DFT results

When Pt migration by the interstitial mechanism in MoSi2 (I4/mmm) is calculated with r²SCAN (remark: not checked against measurements; may not be converged with the cell's size), the solution energy at the highest saddle (against bulk Pt) is 7.22 eV.
We ran rev-vdW-DF2 on SiBr3I(a) → SiBr3(a) + I(a) on the Si-terminated (110) face of Mo3Si (remark: this method missed its lab check; DFT didn't follow the whole path) and found that its activation barrier from the adsorbed reactant is 0.02 eV and its energy of the transition state relative to the gas-phase reactant is -0.88 eV.
When the reaction CH2CHCH2* + O* → CH2CCH2* + OH* on the Mo(321) surface is calculated with harmonic transition-state theory on rev-vdW-DF2 (remark: this method missed its lab check on barriers), the log10 of the forward rate constant in s⁻¹ (200 °C, per site at unit coverages) is -2.7, the log10 of the forward rate constant in s⁻¹ (300 °C, per site at unit coverages) is 0.0, the log10 of the forward rate constant in s⁻¹ (400 °C, per site at unit coverages) is 1.8 and the log10 of the backward rate constant in s⁻¹ (300 °C, per site at unit coverages) is 4.9.
We ran optB88-vdW//rev-vdW-DF2 on the reaction CHNH* → HCN* + H* on Ni/Si-terminated NiSi(111) (remark: not checked against measurements) and found that its reaction energy (each species adsorbed separately) is -0.25 eV.
When Si incorporated on the Ge sublattice (SiGe) in rhombohedral germanium telluride is calculated with r2SCAN+rVV10 with HSE06 band edges (remark: this method missed its lab check), the only stable charge is 0.00 e.
When the reaction O-H* + PCl3 → O-PCl2* + HCl on dried a-SiO2 substrate with strained Si exposed at the surface and free OH at 1.4 groups/nm² (A = 1.45 nm² per cell) is calculated with HSE06-D3(BJ)//r2SCAN+rVV10 (remark: r2SCAN+rVV10 missed its lab check on barriers; one patch of a glass that a learned potential made; the slab has a lower form), the activation barrier (from the adsorbed state) is 1.49 eV and the transition-state energy (relative to the separated reactants) is 0.77 eV.
When a freestanding 2.97-nm-thick (101)-oriented thin film of tungsten disilicide (I4/mmm, tetragonal) (30-atomic-layer slab, Si-terminated on both sides, unrelaxed spacing of 0.99 Å to the subsurface W layer) is calculated with RPBE on rescaled r2SCAN geometries (remark: not checked against measurements), the excess energy over the bulk crystal (0 K) is 0.112 eV/atom and the excess energy per nominal surface area (0 K) is 1.95 J/m².
We ran r²SCAN on titanium aluminide(001) surface (P4/mmm, tetragonal) (L10 structure, 16.2 Å slab, relaxed in the 1×1 cell, cut between atomic planes 2.03 Å apart, with Ti outermost on one side and Al on the other, on the side cut with Al outermost, for the outermost Al atom) (remark: r2SCAN probably overstates the clean faces' magnetism) and found that its outward displacement from the bulk site is -0.11 Å, its lateral displacement from the bulk site is 0.00 Å, its Bader charge is -0.35 e, its shortest Al-Ti distance is 2.737 Å and its atomic magnetic moment is 0.00 μB.
We ran rev-vdW-DF2 on a 3-atom Cu cluster on bare GaN(10-10) (unreacted with the surface) (remark: the same calculation in r2SCAN+rVV10 missed its lab check) and found that its energy of the heaped or upright form less the flat-lying form is 0.84 eV.
When a neutral K atom interacting with a neutral Se atom in vacuum (lowest electronic state obtained, classical binary collision, repulsive part of the potential only, potassium on selenium at rest, incident energy in the lab frame) is calculated with scalar-relativistic r2SCAN (remark: not checked against measurements), the nuclear stopping cross section (at 150 eV) is 266 eV Å², the nuclear stopping cross section (at 449 eV) is 468 eV Å², the nuclear stopping cross section (at 1495 eV) is 753 eV Å² and the nuclear stopping cross section (at 4485 eV) is 1100 eV Å².
When interstitial Au (Au_{i}) in zinc-blende indium phosphide (F-43m, cubic) (μ_i = μ_i(pure element) for every species) is calculated with r2SCAN+rVV10 with HSE06 band edges (remark: a lower state may be missing; not checked against measurements), the formation energy with Fermi level in mid gap is 1.77 eV and the most stable charge with Fermi level in mid gap is 1 e.
We ran PBE0-D3(BJ) on r2SCAN+rVV10 geometries on the reaction Si-F + NH3 → Si-NH2 + HF of one molecule with one Si-F bond in 7 at.% F-doped silica glass (SiOF) modeled as Si36F8O68 (one bond (1.58 Å) selected as representative, nearest neighbors of the attacked Si: F 1.58 Å, O 1.61 Å, O 1.61 Å, O 1.61 Å, leaving F bonded to 1 Si) (remark: not checked against measurements; the glass is a bond-switching model) and found that its energy of the molecule beside the bond before it reacts (relative to the free gas and the empty glass) is -0.51 eV.